With DFT (PBEsol), we obtain for Be8CoIrAl2 (P-4m2) (1 + 1 superlattice) (remark: doubtful) a mean electronic relative permittivity of 22.20 and a long-wavelength refractive index (mean over directions) of 4.712.
With PBEsol+DMFT, we obtain for BaCrNiAs2 (I-4m2, no. 119) a largest lasting moment of a d shell in the paramagnet of 1.813 μB, a largest instantaneous moment of a d shell of 2.686 μB and a mass enhancement of the quasiparticles of 3.237.
Calculations on CrV2C (Cmcm, no. 63) with SevenNet-0 (machine-learned potential) (remark: doubtful: it relaxed to a cell whose proportions differ from the given one's by over 8%) yield a volume of 10 Å³ per atom.
Calculations on ordered Na0.5Li0.5ScS2 (P3m1, no. 156) (superlattice, 1/1 stacking) with revM11 yield a computed band gap of 7.6 eV.
Calculations on Fe2CoPdNi4 (P4/mmm, no. 123) (superlattice, 1/1 stacking) with MS1 yield a formation energy of -0.1 eV per atom.
Calculations on Fe2MnPt2Ni (P4mm, no. 99) with HSE06 hybrid DFT (remark: not the ground state; doubtful: it includes the strain energy of another functional's geometry) yield a formation energy of -0.4 eV per atom.
Calculations on ordered Ba0.5Sr0.5Ag2Pd (C2/m, no. 12) (superlattice, 2/2 stacking) with DFT (PBEsol) (remark: doubtful: differences from other cells or methods may come from unequal k-meshes, smearings or other settings) yield a density of states within about 0.4 eV of the Fermi level of 0.365 states/eV per atom.
Calculations on Co3Ga (I4/mmm, no. 139) with MACE-MPA-0 (machine-learned potential) yield a volume of 12 Å³ per atom.
Calculations on AgPtCu2 (P2/m) (1 + 1 superlattice) with r2SCAN meta-GGA yield a density of states within about 0.4 eV of the Fermi level of 0.342 states/eV per atom.
With DFT-LDA, we obtain for TlAlPSb (Pmm2, no. 25) (remark: doubtful: it includes the strain energy of another functional's geometry) a formation energy of 0.0 eV per atom.
Calculations on NiIrGe2 (Pmc21, no. 26) (superlattice, 1/1 stacking) with r2SCAN meta-GGA yield a volume of 14 Å³ per atom.
Calculations on U2BiSbTe2 (P21/m, no. 11) (superlattice, 2/2 stacking) with r2SCAN meta-GGA yield a magnetic moment of 1.0 μB per atom.
Calculations on Sr2CdNBi (P4/mmm, no. 123) with DFT (PBEsol) yield a density of states within about 0.4 eV of the Fermi level of 0.200 states/eV per atom.
Calculations on BaAg2Al (Cmcm) with PET-OMat-S (machine-learned potential) yield a formation energy of -0.2 eV per atom.
With HSE06 hybrid DFT, we obtain for CaAuBi (P63mc, no. 186) (remark: doubtful: it includes the strain energy of another functional's geometry) a formation energy of -0.7 eV per atom.
Calculations on BaIrS2 (Cmcm, no. 63) with TM yield a density of states within about 0.4 eV of the Fermi level of 0.482 states/eV per atom.
Calculations on HfPdRuCu (P4/mmm, no. 123) (superlattice, 1/1 stacking) with PET-OMAD-S (machine-learned potential) yield an elastic constant C44 of 102.0 GPa, a Poisson's ratio (Hill average) of 0.297, a longitudinal speed of sound in a polycrystal of 4.835 km/s, a transverse speed of sound in a polycrystal of 2.599 km/s and an elastic Debye temperature of 353.2 K.
With DFT (PBEsol), we obtain for tetragonal CrB a density of states within about 0.4 eV of the Fermi level of 0.617 states/eV per atom.
Calculations on CuAl2-type Ta2Ni with r2SCAN meta-GGA yield a reflectance at 589 nm of 59.42 %, a refractive index at 589 nm of 3.262 and a refractive index at 193 nm of 1.611.
With r²SCAN+D3(BJ), we obtain for a 2D sheet of ordered AgBr0.5I0.5 (2L, θ = 180°, I atop Br) a lattice constant a of 4.375 Å, a mean distance to the nearest neighbour of 2.775 Å, a height between the outermost atoms of 11.95 Å and a spacing of the two layers' centres of 7.880 Å.
With PBEsol+SOC, we obtain for NaTmS2 (R-3m, no. 166) a magnetic moment of 0.4 μB per atom.
With r2SCAN meta-GGA, we obtain for antiperovskite Sr3SnO (Pm-3m) (remark: doubtful: the gap is so narrow that the bands may be crossed or inverted) a computed band gap of 0.1 eV.
Calculations on Sr2AlInSn3 (Cm, no. 8) (superlattice, 1/1 stacking) with SevenNet-l3i5 (machine-learned potential) yield a volume of 31 Å³ per atom.
With DFT-LDA, we obtain for MnCoFe2 (P4/mmm) (1 + 1 superlattice) a magnetic moment of 1.7 μB per atom.